Si4GeC3 (P-43m), neutral C vacancy, 32-atom cell
functional: GGA-PBEsol
DOS near E_F (about ±0.4 eV): 0.054 states/eV per atom

hexagonal Co6Ge4Si2Ti (P-6m2, No. 187)
functional: GGA-PBEsol
ΔE_f: -0.45 eV per atom

trigonal lithium aluminum disulfide (P3m1, No. 156), neutral antisite Al on the S sublattice (AlS) (next to 3 Al and 1 Li), 36-atom simulation cell, with respect to the elemental phases
functional: PBE+D3
remark: doubtful: it includes the strain energy of another functional's geometry
ΔE_f: 4.90 eV

rhombohedral ordered In0.5Ga0.5N (R3m, No. 160), Sn substitutional on Ga (SnGa), on 1 of 7 sublattice sites
functional: GGA-PBE
a: 3.425 angstrom
cell parameter along the c axis: 16.86 angstrom
doped-site bond distance d_avg, averaged over the 4 nearest neighbours: 2.145 angstrom
relative change in volume per atom: 2.739 %

PdPtTe2 (R3m)
functional: r²SCAN
DOS near E_F (about ±0.4 eV): 0.466 states/eV per atom

ScGaO3 (C2/m)
functional: GGA-PBEsol
theoretical density: 4.595 g/cm3
average nearest-neighbor distance ⟨d_NN⟩: 1.889 angstrom
a: 12.80 angstrom
cell length b: 3.165 angstrom
cell parameter along the c axis: 5.942 angstrom
β (conventional cell): 102.3 °

cubic ordered K0.25Rb0.75CdCl3 (Im-3m, No. 229)
functional: GGA-PBE
remark: doubtful: the cell and its end members may not have kept one structure
alloy formation enthalpy from the Pm-3m parent compounds RbCdCl3 and KCdCl3: 0.025 meV per atom

monoclinic Ge8TiW3 (Pm, No. 6)
functional: PW91
DOS near E_F (about ±0.4 eV): 0.328 states/eV per atom